Computed values

At the GGA-PBEsol level, Mg2PbH6 (space group P4/mmm, tetragonal) shows a formation energy of 0.1 eV per atom.